{"compound": "surface decomposition of Al(CH₃)Br₂* to Al(CH₃)Br* + Br* on the Al termination of Al₃Ta(110)", "method": "harmonic transition-state theory on optB88-vdW//rev-vdW-DF2", "remark": "the same calculation in rev-vdW-DF2 missed its lab check on barriers", "decadic logarithm of the forward rate coefficient in s⁻¹ at 200 °C": 8.2, "decadic logarithm of the forward rate coefficient in s⁻¹ at 300 °C": 9.0, "decadic logarithm of the forward rate coefficient in s⁻¹ at 400 °C": 9.5, "base-10 logarithm of the per-site reverse rate constant in s⁻¹ at 300 °C and unit coverages": 11.8, "log10 of the reactive sticking coefficient at 300 °C": 0.0}
{"compound": "distorted cubic TaN(100) without adsorbates", "system": "C atom (in C3H9Si; bonded to 3 H and Si; one of 3 alike) of reacted SiMe3(NMe2) (split into C3H9Si (on N) and C2H6N (on Ta)), coverage = 0.65/nm2", "method": "r2SCAN on r2SCAN+rVV10 geometries", "remark": "the thin slab distorts; the surface is metastable, as it has a lower form; other products may be lower", "Bader atomic charge q(C) in the electronic ground state [e]": -0.74, "Bader charge of C with the core hole (hole charge included) [e]": -1.43, "increase in the adsorbate's Bader electron population with the core hole (an overestimate of the charge transfer)": 0.42, "initial-state C 1s CLS range over like atoms (max − min) [eV]": 0.15}
{"compound": "gas-to-solid reaction forming one WSi₂(s) from WF₆(g) and 7/6 Si₃H₈(g), with 3/2 SiF₄(g) and 14/3 H₂(g) as by-products", "method": "ωB97M-V with measured sublimation enthalpies and rev-vdW-DF2's formation energy of the solid", "remark": "this method missed its lab check", "enthalpy of reaction at 298 K [eV]": -7.91}
{"compound": "surface reaction Co(CH₂CHCH₂)(ads) + O(ads) → Co(ads) + CH₂CHCH₂O(ads) on Co(0001)", "method": "optB88-vdW//rev-vdW-DF2", "remark": "this method puts whole depositions too far uphill", "reaction energy E_rxn, non-interacting separate adsorbates [eV]": 0.62}
{"compound": "bare α-quartz SiO2(0001), closed by siloxane bridges", "system": "band of the umbrella of CH3 bonded to C (mixed with the wag of CH2 bonded to C and N; 4 modes per cell) at the reacting site after the step Hf(NEtMe)4 → Hf(NEtMe)3* + NEtMe*, 1.4 nm² per periodic cell", "method": "r2SCAN+rVV10", "remark": "the product may have lower forms", "relative weight of the specified vibration in the band [%]": 61}
{"compound": "clean Si(001)-2×1, strained by +3.0% in its plane", "system": "reaction SiHCl3(g) → SiHCl2* + Cl* (dissociative adsorption; the two halves go to the two atoms of one dimer) at whichever two nearby dimer atoms give the lowest path (bare Si and bare Si), 2.51 nm² cell", "method": "HSE06-D3(BJ)//r2SCAN+rVV10", "remark": "not checked against measurements", "binding energy before reaction (negative if bound) [eV]": -0.52, "reaction energy relative to the separated reactants [eV]": -2.67}
{"compound": "a 5-atom Ru cluster on bare TaC(100)", "system": "lowest flat-lying form", "method": "r2SCAN+rVV10", "r_min(Ru-Ru) within the cluster [Å]": 2.47, "closest contact with a surface C atom [Å]": 1.94, "Σq_Bader over the cluster atoms [e]": -0.94, "net Hirshfeld spin moment of the cluster [Bohr magnetons]": 0.1, "adhesion energy relative to the free cluster frozen in its supported geometry (positive = bound) [eV]": 16.12}
{"compound": "cubic Al", "space_group": "Fm-3m", "system": "randomly distributed H interstitials, N_defects/N_sites = 12.0/100", "method": "LDA on PBEsol geometries", "density of states at the Fermi level [states/(eV atom)]": 0.38}
{"compound": "aqueous cleavage of the Si-B bond of SiH2(OH)-BH3⁻ (a cluster model of boron-doped silicon) by F⁻", "system": "microsolvated by 3 additional H2O, c(etchant) = 1 mol/L, direct path without an adduct", "method": "ωB97M-V/SMD//B3LYP-D4", "remark": "this method missed its lab check; continuum solvation is poor at so high a charge", "effective activation Gibbs energy at 25 °C (maximum rise above the lowest preceding minimum, reactants included) [kJ mol⁻¹]": 158.0, "base-10 logarithm of the per-bond Eyring rate in s⁻¹ at 25 °C and an etchant concentration of 1 mol L⁻¹": -14.9, "log10 k_Eyring (second order, per bond, k in L mol⁻¹ s⁻¹, dilute limit, 25 °C)": -14.9}
{"compound": "gas-phase dissociative ionization e⁻ + Ta(OMe) → Ta + OCH3⁺ (rearranged) + 2 e⁻", "method": "r2SCAN-D4//ωB97X-D3(BJ)", "remark": "not checked against measurements; includes a large, rough spin-orbit shift; an atom's spin-orbit lowering may be too small", "thermodynamic energy threshold E_thr at 0 K [eV]": 11.73}
{"compound": "first transition state in the aqueous cleavage of the Si-Si bond of Si(OH)-Si at a corner of a ten-atom cage cut from silicon and capped with H, as on a (111) face (a cluster model of silicon) by water", "system": "3 further explicit waters, in pure water, associative path; at this point: Si-O forms and H transfer", "method": "ωB97M-V/SMD//B3LYP-D4", "remark": "the vibrations don't confirm a saddle", "bond order (Wiberg) of the Si–Si linkage to the departing fragment": 0.51, "intrinsic atomic orbital partial charge on the central silicon atom [e]": 0.87, "charge of the departing Si atom in the intrinsic atomic orbital basis [e]": -0.15, "bond order (Wiberg) of the nascent Si–O bond": 0.50}
{"compound": "amorphous phase of In-Ga-Zn-O with 3:2:1 cation stoichiometry", "system": "Zn atom (bonded to 4 O; 3.99 Å from the defect) at an O vacancy holding two H (charge +2; as one H on metal and a hydroxyl; the missing O was bonded to 2 In and 1 Zn; nearest metals In at 1.9 Å, Zn at 2.3 Å, In at 2.6 Å, Ga at 2.9 Å and Ga at 3.3 Å)", "method": "r²SCAN", "remark": "not checked against measurements; a learned potential made the glass; without the cell's charged background, about 0.2 eV higher per unit of positive charge; with the core hole its sign may differ", "initial-state contribution to the Zn 1s binding energy shift from the average over Zn atoms in the defect-free film [eV]": 0.53, "change in the atom's initial-state Zn 1s binding energy on introducing the defect [eV]": 0.01}
{"compound": "isolated Sb⁰–Ir⁰ atom pair", "system": "lowest electronic state found, relative to the separated-atom limit", "method": "scalar-relativistic LDA", "remark": "not checked against measurements", "pair potential V(r) at r = 0.4 Å [eV]": 8480.5, "pair potential V(r) at r = 0.45 Å [eV]": 5890.8, "pair potential V(r) at r = 0.5 Å [eV]": 4231.2, "pair potential V(r) at r = 0.6 Å [eV]": 2339.3, "pair potential V(r) at r = 0.7 Å [eV]": 1342.4, "pair potential V(r) at r = 0.8 Å [eV]": 791.6}
{"compound": "ScRuSi", "space_group": "Pnma", "system": "(001) top surface, current in that plane and perpendicular to [010], single crystal with fully diffuse surfaces", "method": "r2SCAN + a Boltzmann size-effect model", "remark": "not checked against measurements; its bulk resistivity comes from a calculation that missed its lab check", "resistivity at 295 K for a film thickness of 5 nm [μΩ cm]": 153, "resistivity at 295 K for a film thickness of 10 nm [μΩ cm]": 142, "resistivity at 295 K for a film thickness of 20 nm [μΩ cm]": 137}
{"compound": "zinc-blende GaP", "space_group": "F-43m", "system": "Ta on Ga's site, in the growth that favours it most, with chemical potentials relative to the elements of -1.85 eV for Ta and -0.85 eV for Ga", "method": "r2SCAN with HSE06 band edges", "remark": "not checked against measurements", "formation energy at the VBM for charge state +2 [eV]": 1.82, "formation energy at the VBM for charge state +1 [eV]": 2.15, "formation energy at the VBM for charge state 0 [eV]": 2.94, "formation energy at the VBM for charge state -1 [eV]": 5.04, "formation energy at the VBM for charge state -2 [eV]": 7.42, "formation energy at the VBM for charge state -3 [eV]": 10.35}
{"compound": "tetragonal P42/nmc phase of HfO₂ with La (6.25% of cation sites) and Al (6.25% of cation sites), charge-balanced by vacancies on 3.12% of the O sublattice", "system": "0 GPa, Hf₂₈La₂Al₂O₆₂ quasirandom supercell, single configuration", "method": "r2SCAN+rVV10", "remark": "this method missed its lab check; the polar phase is strongly distorted; the tetragonal cell is distorted, and is tetragonal only on average", "energy above the polar orthorhombic phase (Pca2_1) [meV per formula unit]": -44.9}
{"compound": "a-In-Ga-O (cation ratio In:Ga = 1:5)", "system": "O atom (bonded to 2 In and 1 Ga; to 2 In and 2 Ga without the defect; 3.13 Å from the defect) at an O vacancy (charge +2; the missing O was bonded to 4 Ga; nearest metals Ga at 2.2 Å, Ga at 2.2 Å, Ga at 2.5 Å, Ga at 2.7 Å and Ga at 3.5 Å)", "method": "LAK on r2SCAN geometries", "remark": "such values missed their lab check; a learned potential made the glass", "¹⁷O NMR quadrupolar coupling parameter C_Q [MHz]": 5.19}
{"compound": "intermediate in the insertion channel leading to MoO(SiCl₃)Cl₂ in the gas-phase MoOCl₃ + SiCl₂ reaction", "system": "doublet, with both the old and the new bonds", "method": "ωB97X-D3(BJ)", "molybdenum–chlorine distance for the bond that the reaction cleaves [Å]": 2.57, "Mo–Cl Mayer BO (bond cleaved in the reaction)": 0.48, "molybdenum–silicon distance for the bond that the reaction forms [Å]": 2.45, "Mayer bond order of the Mo–Si bond formed in the reaction": 0.91, "silicon–chlorine distance for the bond that the reaction forms [Å]": 2.15, "Mayer bond order of the Si–Cl bond formed in the reaction": 0.87}
{"compound": "t-phase Hf₀.₅Zr₀.₅O₂ (P42/nmc) with 6.25% Sr (cation-site basis) and 3.12% compensating O vacancies (O-site basis)", "system": "-2% biaxial strain relative to the polar phase's (111) plane, lowest-energy orientation for this phase, one Hf₁₅Zr₁₅Sr₂O₆₂ SQS cell", "method": "r2SCAN+rVV10", "remark": "the tetragonal cell is distorted, and is tetragonal only on average", "average dynamical charge of Sr, Born (transverse) [e]": 2.63, "average dynamical charge of Hf, Born (transverse) [e]": 5.22, "average dynamical charge of Zr, Born (transverse) [e]": 5.29, "average dynamical charge of O, Born (transverse) [e]": -2.63}
{"compound": "amorphous phase of In-Ga-Zn-O with 1:2:1 cation stoichiometry", "system": "O atom (neighbours Ga at 1.87 Å (which has 5 O), Zn at 1.97 Å (3 O), Zn at 2.04 Å (4 O), In at 2.40 Å (6 O); 2.4 Å from the defect) at an O vacancy (charge 0; the missing O was bonded to 1 Ga and 3 Zn; nearest metals Zn at 1.5 Å, Zn at 1.6 Å, Zn at 1.6 Å, Ga at 2.7 Å and In at 3.5 Å)", "method": "r2SCAN with half a core hole", "remark": "such values missed their lab check; a learned potential made the glass", "O K-edge XANES onset shift (same atom, with defect minus without) [eV]": 0.10, "O K-edge XANES centroid shift (same atom, with defect minus without) [eV]": -0.44}
{"compound": "oxygen vacancy near the interface between a HfO₂/SiO₂ stack and Si₀.₇₅Ge₀.₂₅(001) strained to the silicon lattice", "system": "0.3 Å into the Si0.75Ge0.25 from interface 1, the upper (001) face of Si0.75Ge0.25 against SiO2, total charge 0, reaction: among the atoms of Si-Si + HCl, a step that breaks Si-Si and O-H and forms Si-H and Si-H", "method": "HISS + transition-state theory with a kT/h prefactor", "remark": "one path at one site in one model; a more direct path may be much lower; not checked against measurements", "lg(kf/s⁻¹), ZPE-corrected, at 125 °C": -11.7, "lg(kf/s⁻¹), ZPE-corrected, at 400 °C": -1.4}
{"compound": "wurtzite AlN", "system": "Sn_{Al}, total magnetic moment 0 μB for q = +1 and 1 μB for q = 0", "method": "DD-r2SCAN", "remark": "one charge is never the lowest (negative U)", "(1+/0) thermodynamic transition level above the valence band edge [eV]": 5.24, "(1+/0) thermodynamic transition level below the conduction band edge [eV]": 1.41}
{"compound": "pristine (111) facet of Cu", "system": "ordered monolayer of the thiol C11H22S (R-SH → RS* + ½ H2, R = undec-10-enyl), 5.21 × 10¹⁴ molecules/cm², 2 per cell", "method": "r2SCAN+rVV10 on rev-vdW-DF2 geometries", "remark": "this kind of calculation missed its lab check; without the metal adatoms that real thiolates bind; such changes were mostly too negative", "coating-induced work function change [eV]": -1.15}
{"compound": "a-In-Ga-O (cation ratio In:Ga = 2:1)", "system": "O atom (bonded to 3 In and 1 Ga; 3.11 Å from the defect) at an O vacancy holding two H (charge 0; as two H on metals; the missing O was bonded to 4 In; nearest metals In at 2.1 Å, In at 2.2 Å, In at 2.6 Å, In at 2.6 Å and In at 3.5 Å)", "method": "HSE06 on r2SCAN geometries", "remark": "such values missed their lab check; a learned potential made the glass; the sign means little, as η is near 1", "¹⁷O NMR quadrupolar coupling parameter C_Q [MHz]": -2.57}